First-principles data

formula & space group & method & remark & result \\
\hline
orthorhombic perovskite BaZrS$_{3}$ & - & DFT (r2SCAN) & - & compression modulus 76 GPa \\
tetragonal K$_{3}$OsNb$_{2}$O$_{9}$ & P4/mmm & DFT (r2SCAN) & - & max. atomic moment 1.00 μ_B; μ$_{0M}$ 0.00 T; energy gain of the FM state over the most stable alternative spin configuration -223 meV per magnetic atom \\
Sc3Fe2Ge3 & Cmcm & DFT (r2SCAN) & - & modulus of rigidity (G) 56 GPa; Young modulus 142 GPa \\
orthorhombic Zr$_{2}$Cr$_{3}$Si$_{5}$ & Ibam & DFT (r2SCAN) & - & mass density 5.43 g/cm3; E$_{hull}$ (compound itself excluded from the hull) 144 meV/atom; cohesive energy 4.91 eV atom⁻¹; D(E$_{F}$) 0.29 per eV per atom \\
CuSiO3 & Amm2 & r²SCAN+U+rVV10 & - & max. atomic moment 0.74 μ_B; μ$_{0M}$ 0.00 T; energy gain of the FM state over the most stable alternative spin configuration -7 meV per magnetic atom \\
Ti3Mn3C & Fd-3m & DFT (r2SCAN) & - & max. atomic moment 3.02 μ_B; μ$_{0M}$ 0.24 T; absolute value of the spin polarization at E$_{F}$ 42 % \\
tetragonal NaBaAlWO$_{6}$ & P4/nmm & hybrid DFT (HSE06) & - & computed minimum vertical gap between the valence and conduction bands 4.06 eV \\
orthorhombic ordered Mg$_{0.5}$Zn$_{0.5}$S & Pnma & DFT (r2SCAN) & - & formation enthalpy -1.18 eV atom⁻¹ \\
monoclinic LiCrHB$_{2}$O$_{6}$ & C2/c & r²SCAN+U & - & mass density 3.65 g/cm3; E$_{hull}$ (compound itself excluded from the hull) 126 meV/atom \\
rhombohedral MgZr(BO$_{3}$)$_{2}$ & R-3 & r²SCAN, harmonic & - & lowest zone-centre optical mode frequency calculated with r2SCAN (negative if imaginary) 174 cm^-1; highest Γ-point phonon frequency without LO-TO splitting (r2SCAN) 1236 cm^-1; softest cell-doubling zone-boundary phonon in r2SCAN (imaginary frequencies given as negative) 104 cm^-1; frequency of the most unstable phonon mode from r2SCAN (negative, or 0 if all modes are stable) 0 cm^-1; highest lattice vibrational frequency from the r2SCAN meta-GGA 1396 cm^-1; mode-averaged phonon frequency ω$_{avg}$ from the r2SCAN meta-GGA 537 cm^-1 \\
monoclinic Li$_{9}$Fe$_{6}$V(PO$_{4}$)$_{8}$ & Pm & hybrid DFT (HSE06) & - & volume per atom 10.3 A^3/atom \\
cubic MnFe$_{3}$(331) slab & Fm-3m & DFT (r2SCAN) & - & workfunction 4.02 eV \\
tetragonal ZnGa$_{2}$S$_{4}$(001) slab & P-42m & DFT (r2SCAN) & - & specific surface energy 0.61 J m-2 \\
tetragonal NiBe$_{3}$O & P-4m2 & DFT (r2SCAN) & - & E$_{hull}$ (compound itself excluded from the hull) 67 meV/atom; cohesive energy 5.11 eV atom⁻¹; D(E$_{F}$) 0.19 per eV per atom \\
LaNdAcMnPO3Te & P4/nmm & hybrid DFT (HSE06) & 4f moments left out & max. atomic moment 4.12 μ_B; μ$_{0M}$ 0.00 T; energy gain of the FM state over the most stable alternative spin configuration -415 meV per magnetic atom \\
cubic CsTlGe$_{2}$Te$_{3}$ & P2$_{1}$3 & r²SCANh & - & computed minimum vertical gap between the valence and conduction bands 2.01 eV; computed E$_{g}$^SOC 1.76 eV; mass density 5.44 g/cm3; E$_{hull}$ (compound itself excluded from the hull) 88 meV/atom \\
monoclinic GeIrF$_{8}$ & Pc & r²SCAN+rVV10 & the magnetic order is undecided & magnetic moment 0.10 μB per atom \\
triclinic Ni$_{3}$VO$_{5}$ & P-1 & r²SCAN+U & - & max. atomic moment 1.68 μ_B; μ$_{0M}$ 0.13 T; energy gain of the FM state over the most stable alternative spin configuration -52 meV per magnetic atom \\
triclinic ScSn$_{2}$SbS$_{6}$ & P-1 & HSE06+D3 & - & computed minimum vertical gap between the valence and conduction bands 0.45 eV; computed E$_{g}$^SOC 0.28 eV; mass density 4.42 g/cm3; E$_{hull}$ (compound itself excluded from the hull) 92 meV/atom \\
1T-TiTe$_{2}$ & - & r²SCAN+rVV10 & - & magnetic moment 0.00 μB per atom \\
orthorhombic YAl$_{2}$ThO$_{5}$N & Pmc2$_{1}$ & DFT (r2SCAN) & - & magnetic moment 0.00 μB per atom \\
monoclinic Si$_{2}$B$_{2}$O$_{7}$ & C2/m & DFT (r2SCAN) & - & volume per atom 7.7 A^3/atom \\
InAl3O6 & P-1 & DFT (r2SCAN) & - & mass density 4.59 g/cm3; E$_{hull}$ (compound itself excluded from the hull) 70 meV/atom; cohesive energy 5.90 eV atom⁻¹ \\
monoclinic Al$_{3}$Sn$_{2}$F$_{17}$ & C2 & DFT (r2SCAN) & - & computed energy gap 4.53 eV \\